Simulation summary

[PBEsol] CrB-type LaGa (010) surface: E_surf = 0.61 J m-2
[Boltzmann equation in r2SCAN] matlockite-type BaClF (space group P4/nmm): ratio of largest to smallest principal lattice thermal conductivity at 300 K from the phonon Boltzmann equation at the r²SCAN level = 1.53, lattice contribution to the thermal conductivity along the least conducting axis at 300 K, calculated by solving the BTE with the r²SCAN functional = 2.18 W/m-K, mean phonon Γ/ω (r2SCAN, 300 K) = 2.5 %, average κL at 300 K (BTE, r2SCAN) = 2.95 W/m-K
[r2SCAN, from the optical spectrum] Dy₂Cr₂C₃ (space group C2/m): free-carrier plasma energy = 2.17 eV
[r2SCAN] Ba2MgH6 (space group P-3m1): max. principal κL (300 K, BTE, r2SCAN) = 6.24 W/m-K
[r2SCAN] YB4 (space group P4/mbm), (201) surface: E_surf = 2.15 J m-2
[HSE06] tetragonal perovskite BaTiO₃: calculated bandgap = 3.37 eV; vs measured: band gap 3.3 eV (perovskite, approximate)
[r2SCANh] BaCa₃Ti₄O₁₂ (space group I4mm): calculated bandgap = 3.45 eV
[r2SCAN] Fe₃Co₄Ga (0001) surface (space group R-3m): work function = 4.60 eV
[r2SCAN+U] Gd₃YV₄O₁₆ (space group C222): mass density = 5.17 g/cm3, energy above the convex hull of competing phases = 1 meV per atom
[PBEsol] Sr₂Ag₅Al₅ (space group Pmmm): Allen–Dynes logarithmic average frequency = 15.7 meV, clean-limit London penetration depth = 48 nm, coherence length ξ of the defect-free superconductor = 2402 nm, λ⟨ω²⟩ = 149 meV²
[r2SCAN] Y₃Ni₂Ga₇ (space group Cmmm): enthalpy of formation = -0.67 eV atom⁻¹
[Boltzmann equation in r2SCAN] wurtzite-derived ZnSiN₂: Wigner coherence term as a fraction of the total lattice thermal conductivity at 300 K (r2SCAN, Boltzmann transport) = 0.40 %, ratio of largest to smallest principal lattice thermal conductivity at 300 K from the phonon Boltzmann equation at the r²SCAN level = 1.19, lattice contribution to the thermal conductivity along the least conducting axis at 300 K, calculated by solving the BTE with the r²SCAN functional = 50.67 W/m-K, average phonon linewidth-to-frequency ratio at 300 K from the Boltzmann transport equation with r2SCAN = 0.75 %, κl,avg at T = 300 K (r²SCAN) = 54.37 W/m-K
[harmonic phonons in HSE06 (as a correction to r2SCAN's)] Sr₆CdHf(BO₃)₆ (space group R-3): one-dimensional root-mean-square displacement of strontium at 298 K (HSE06) = 0.096 Å, centroid of the Sr partial vibrational density of states (VDOS) in HSE06 = 127 cm⁻¹
[perturbation theory (r2SCAN)] ordered GaSb₀.₅P₀.₅ (space group I-42d), temperature: 300, bands: hse06, carriers: electrons, doping: 19: ε_inf specified in the AMSET settings = 12.2
[r2SCAN] Nb₃AlC₂ (space group P6₃/mmc): α²F-weighted log-average phonon energy from r2SCAN = 33.4 meV, clean-limit London penetration depth (r2SCAN) = 98 nm, clean-limit coherence length (r2SCAN) = 596 nm, r2SCAN-calculated λ × mean-squared phonon energy = 912 meV²
[r2SCAN] Y₃BiO₇ (011) surface (space group Cmcm): valence band maximum below the vacuum level = 6.09 eV